| compound | symmetry | system | functional | remark | result |
|---|---|---|---|---|---|
| Y8C4Bi(110) surface | C2/m | film thickness 6.9 Å | optB88-vdW | - | density of states within about 0.2 eV of the Fermi level 0.688 states/eV per atom |
| intermetallic Sr3Mg2(110) surface | P4/mmm | film thickness 11.8 Å | HISS | - | density of states within about 0.2 eV of the Fermi level 0.898 states/eV per atom |
| intermetallic Pd4Au3In2(001) surface | C2/m | film thickness 8.3 Å | WC | doubtful | density of states within about 0.2 eV of the Fermi level 0.364 states/eV per atom |
| SrAgCu2Sb2 | P-3m1 | (10-10) surface, 7.6 Å film | r2SCAN+SOC | - | density of states within about 0.2 eV of the Fermi level 0.421 states/eV per atom |
| intermetallic CaY3 | P63/mmc | - | r²SCAN | - | density of states within about 0.2 eV of the Fermi level 2.125 states/eV per atom |
| intermetallic Co2Ni(001) surface | I41/amd | film thickness 20.7 Å | BEEF-vdW | - | density of states within about 0.2 eV of the Fermi level 1.060 states/eV per atom; spin polarisation near the Fermi level -75.70 %; largest spin moment on one atom 1.881 μB |
| TaNi2Al | Fm-3m | (110) surface, 12.6 Å film | HSEsol+SOC | - | density of states within about 0.2 eV of the Fermi level 0.392 states/eV per atom |
| intermetallic Ti2MoAl(110) surface | P4/mmm | film thickness 9.1 Å | HSE06 | - | density of states within about 0.2 eV of the Fermi level 0.695 states/eV per atom |
| intermetallic Zr3Rh2NiGa3(10-10) surface | P-62m | film thickness 18.5 Å | PBEsol | - | density of states within about 0.2 eV of the Fermi level 0.641 states/eV per atom |
| MnFePdNi | P3m1 | (11-20) surface, 6.4 Å film | PBEsol | doubtful | density of states within about 0.2 eV of the Fermi level 1.243 states/eV per atom; spin polarisation near the Fermi level -29.83 %; largest spin moment on one atom 3.414 μB |
| intermetallic Hf2CoAu | P21/m | - | HISS | - | density of states within about 0.2 eV of the Fermi level 0.427 states/eV per atom |
| hafnium tantalum tin selenide HfTaSnSe6 | Cm | - | HSE06+D3(BJ) | - | density of states within about 0.2 eV of the Fermi level 0.194 states/eV per atom |
| U2O2Te | I4/mmm | - | vdW-DF2 | doubtful | density of states within about 0.2 eV of the Fermi level 1.618 states/eV per atom; spin polarisation near the Fermi level 96.64 % |
| yttrium platinum arsenide YPt3As | I4mm | (100) surface plane, film thickness 4.0 Å | r²SCAN | doubtful | density of states within about 0.2 eV of the Fermi level 0.579 states/eV per atom |
| titanium ruthenium silicide Ti2RuSi2 | P4/mbm | - | N12 | - | density of states within about 0.2 eV of the Fermi level 0.652 states/eV per atom |
| intermetallic Sc5Au4In(101) surface | P4/mmm | film thickness 6.6 Å | r2SCAN+SOC | - | density of states within about 0.2 eV of the Fermi level 0.702 states/eV per atom |
| HfNb2N | P4/nmm | - | PBEsol | - | density of states within about 0.2 eV of the Fermi level 0.790 states/eV per atom |
| intermetallic TiAu2Al | P4/mmm | - | r2SCAN+rVV10 | - | density of states within about 0.2 eV of the Fermi level 0.465 states/eV per atom; mean Fermi velocity 6.096 10⁵ m/s; spin polarisation near the Fermi level 20.32 %; largest spin moment on one atom 0.894 μB |
| intermetallic CoPdNi2 | P-6m2 | - | r²SCAN | - | density of states within about 0.2 eV of the Fermi level 1.038 states/eV per atom; mean Fermi velocity 3.273 10⁵ m/s; spin polarisation near the Fermi level -69.19 %; largest spin moment on one atom 1.999 μB |
| PdSn4 | P4/nbm | (100) surface, 12.9 Å film | PBEsol | - | density of states within about 0.2 eV of the Fermi level 0.562 states/eV per atom |
| intermetallic Ag2Al(010) surface | P21/m | film thickness 10.4 Å | r²SCAN | doubtful | density of states within about 0.2 eV of the Fermi level 0.262 states/eV per atom |
| calcium lanthanum copper oxide CaLa2Cu2O6 | I4/mmm | (101) surface plane, film thickness 3.7 Å | HSEsol | - | density of states within about 0.2 eV of the Fermi level 0.213 states/eV per atom |
| CaCu2Al | R-3m | (11-20) surface, 12.6 Å film | vdW-DF-C09 | - | density of states within about 0.2 eV of the Fermi level 0.567 states/eV per atom |
| nickel gold antimonide NiAu2Sb6 | P-31m | - | r²SCAN | - | density of states within about 0.2 eV of the Fermi level 0.366 states/eV per atom |
| lutetium platinum phosphide LuPtP | P-6m2 | - | HSE06 | - | density of states within about 0.2 eV of the Fermi level 0.286 states/eV per atom; mean Fermi velocity 7.101 10⁵ m/s |
| scandium telluride Sc8Te | P-62m | (10-10) surface plane, film thickness 14.5 Å | LDA | - | density of states within about 0.2 eV of the Fermi level 1.495 states/eV per atom |
| intermetallic Mg3Y3PtPd2(10-10) surface | P-62m | film thickness 19.0 Å | LDA | - | density of states within about 0.2 eV of the Fermi level 0.799 states/eV per atom |
| IrLaSbO | P4/nmm | - | LDA | - | density of states within about 0.2 eV of the Fermi level 0.348 states/eV per atom |
| intermetallic La3RuIn(10-10) surface | P63/mmc | film thickness 19.5 Å | HSE06 | - | density of states within about 0.2 eV of the Fermi level 0.495 states/eV per atom |
| intermetallic V6W5Mo(001) surface | Immm | film thickness 19.3 Å | r²SCAN | - | density of states within about 0.2 eV of the Fermi level 0.856 states/eV per atom |
| molybdenum ruthenium germanide MoRuGe | - | slab model of the (11-20) surface, slab thickness of about 8 Å, surface indexed in the ordered cell | LDA | - | density of states within about 0.2 eV of the Fermi level 0.903 states/eV per atom |
| 1T-Ta2CS2 | P-3m1 | sheet, 2 layers | HSE12 | - | density of states within about 0.2 eV of the Fermi level 0.191 states/eV per atom |